DFT results

r2SCAN + SOC gives tetragonal Rb$_3$Na$_2$I$_3$Cl$_2$ [I4/mmm] a band gap E$_g$ including spin-orbit coupling (r2SCAN) of 4.03 eV. r2SCAN+rVV10 gives rhombohedral KPrSeS [R3m] an in-plane (ab) electron effective mass of 0.49 m₀ and an electron mass parallel to the c-axis of 0.72 m₀. DFT-r2SCAN gives CuGeP2 [I-42d] an E$_{form}$ of -0.08 eV per atom. DFT-r2SCAN gives Ag4Au2Sn [C2/m] a number of electrons in occupied 5p states per Sn atom of 3.2 and an E$_F$-referenced center of mass of the occupied Sn 5p partial DOS of -3.63 eV. DFT-HSE06 predicts that orthorhombic K$_3$PdHS$_2$O$_6$Cl$_2$ [Cmc2$_1$] has a calculated bandgap of 3.68 eV. DFT-r2SCAN predicts that tetragonal K$_2$TlNpF$_8$ [I$\bar{4}$m2] has a magnetic moment per atom of 0.17 μ_B/atom. DFT-r2SCAN predicts that tetragonal BaCd$_2$F$_7$ [I4/mmm] has a real dielectric function ε$_1$(633 nm) of 1.3 and an absorptive part ε$_2$ of the complex permittivity for 633 nm light of 0.31. DFT-r2SCAN predicts that rhombohedral Sr$_2$CaGa$_2$ [R$\bar{3}$m] has a compression modulus of 29 GPa. DFT-r2SCAN gives tetragonal Ca$_2$Al(SO$_4$)$_2$ClF$_2$·4H$_2$O [I4/m] a hole effective mass m$_h$* in the (001) plane of 20 m₀. DFT-r2SCAN predicts that CrVSe3 [R-3] has a bare plasma frequency ω$_{pl}$ of 0.62 eV, a root mean square (RMS) electron velocity on the Fermi surface of 1.28 ×10⁵ m/s, a ρ·λ of 191 ×10⁻¹⁶ Ω m², a minimum plasma frequency of 0.56 eV, a Drude plasma energy (maximum over directions) of 0.72 eV and a best-axis ρλ of 183 ×10⁻¹⁶ Ω m². r2SCAN+U predicts that trigonal Cr$_2$UO$_6$ [P$\bar{3}$1m] has a ⟨V$_{Bader}$⟩(Cr) of 7.5 Å^3, a ⟨V$_{Bader}$⟩(U) of 14.2 Å^3 and a ⟨V$_{Bader}$⟩(O) of 11.9 Å^3. DFT-r2SCAN predicts that Sc2Cu3 [Fdd2] has a Sc-site V$_{zz}$ of 0.95 ×10²¹ V/m², an EFG asymmetry parameter η at the Sc site of 0.74, a magnitude of the Sc quadrupole coupling constant of 5.06 MHz and a highest Sc NQR frequency of 1.02 MHz. DFT-r2SCAN gives TbTmAg2O4 [P-3m1] a m$_e$* of 0.60 m₀. DFT-r2SCAN gives Sc5PtAl4 [P4/mmm] an E$_{form}$ of -0.65 eV per atom. DFT-r2SCAN predicts that hexagonal CeReH$_9$ [P6$_3$/mmc] has a reflectivity for light of wavelength 450 nm of 12 %, a reflectivity for light of wavelength 550 nm of 12 %, a reflectivity for light of wavelength 633 nm of 11 % and a reflectivity for light of wavelength 650 nm of 11 %. DFT-r2SCAN gives tetragonal ZrTaO$_4$ [I4$_1$md] an E$_{form}$ of -3.20 eV per atom.